Simulation summary

formula	case	functional	remark	result
amorphous mixed oxide of indium, gallium and zinc in the atomic proportions 1:4:1	O atom (bonded to 1 In and 2 Ga; 2.47 Å from the defect) at an O vacancy holding one H (charge +1; as H on metal; the missing O was bonded to 1 In and 3 Ga; nearest metals Ga at 1.9 Å, Ga at 2.1 Å, Ga at 2.5 Å, In at 2.5 Å and Ga at 3.2 Å)	HSE06 on r2SCAN geometries	such values missed their lab check; a learned potential made the glass	¹⁷O QCC (C_Q) 5.76 MHz
am-InGaZnO4	O atom (bonded to 1 In, 1 Ga and 1 Zn; 3.02 Å from the defect) at an O vacancy holding one H (charge -1; as H on metal; the missing O was bonded to 1 In, 1 Ga and 1 Zn; nearest metals Zn at 1.7 Å, In at 1.9 Å, Ga at 2.3 Å, Ga at 2.6 Å and Ga at 3.1 Å)	r2SCAN	such values missed their lab check; a learned potential made the glass; it may ionize in a larger cell; metals trap two of the electrons, and in HSE06 such forms are almost never as stable as charge +1	¹⁷O QCC (C_Q) 5.15 MHz; quadrupole asymmetry parameter η 0.78
amorphous In-Ga-Zn oxide (In:Ga:Zn = 2:1:2)	O atom (bonded to 3 In and 1 Ga; 3.15 Å from the defect) at an O vacancy holding two H (charge +2; as one H on metal and a hydroxyl; the missing O was bonded to 1 In, 1 Ga and 1 Zn; nearest metals Ga at 1.7 Å, In at 2.3 Å, Zn at 2.4 Å, In at 3.3 Å and Zn at 3.4 Å)	LAK on r2SCAN geometries	such values missed their lab check; a learned potential made the glass; the sign means little, as η is near 1	¹⁷O QCC (C_Q) 3.32 MHz
indium zinc oxide (amorphous, 1 In per 3 Zn)	O atom (bonded to 2 In and 2 Zn; 2.35 Å from the defect) at interstitial H (charge -1; as a hydroxyl; nearest metals Zn at 2.5 Å, In at 2.5 Å, Zn at 2.6 Å, In at 2.7 Å and Zn at 2.7 Å)	LAK on r2SCAN geometries	such values missed their lab check; a learned potential made the glass; it may ionize in a larger cell; metals trap two of the electrons, and in HSE06 such forms are almost never as stable as charge +1; the sign means little, as η is near 1	¹⁷O QCC (C_Q) -2.15 MHz
gallium zinc oxide (amorphous, 5 Ga per 1 Zn)	O atom (bonded to 2 Ga and 1 Zn; 3.99 Å from the defect) at an O vacancy (charge +2; the missing O was bonded to 3 Ga and 1 Zn; nearest metals Ga at 1.9 Å, Ga at 2.3 Å, Zn at 2.5 Å, Ga at 2.8 Å and Ga at 3.0 Å)	LAK on r2SCAN geometries	such values missed their lab check; a learned potential made the glass; includes a lasting rearrangement of the glass	¹⁷O QCC (C_Q) 5.78 MHz
amorphous In-Ga-Zn oxide (In:Ga:Zn = 1:3:6)	O atom (neighbours Zn at 1.87 Å (which has 4 O), Zn at 1.90 Å (4 O), Zn at 1.93 Å (4 O); 2.41 Å from the defect) at an O vacancy holding one H (charge +1; as H on metal; the missing O was bonded to 1 Ga and 3 Zn; nearest metals Zn at 1.7 Å, Zn at 2.1 Å, Ga at 2.7 Å, Zn at 2.7 Å and Ga at 3.5 Å)	r2SCAN	such values missed their lab check; a learned potential made the glass	¹⁷O QCC (C_Q) 2.67 MHz; quadrupole asymmetry parameter η 0.33
amorphous mixed oxide of indium, gallium and zinc in the atomic proportions 1:3:2	O atom (bonded to 2 Ga and 1 Zn; 2.91 Å from the defect) at interstitial H (charge -1; as a hydroxyl; nearest metals Zn at 2.6 Å, Zn at 2.7 Å, Ga at 2.7 Å, In at 2.8 Å and Ga at 2.9 Å)	LAK on r2SCAN geometries	such values missed their lab check; a learned potential made the glass; metals trap two of the electrons, and in HSE06 such forms are almost never as stable as charge +1	¹⁷O QCC (C_Q) 5.41 MHz
amorphous In-Ga oxide (In:Ga = 2:1)	O atom (bonded to 4 In at 2.14 to 2.31 Å), defect-free, quenched sample 4	r2SCAN	such values missed their lab check; a learned potential made the glass	¹⁷O QCC (C_Q) 4.16 MHz; quadrupole asymmetry parameter η 0.53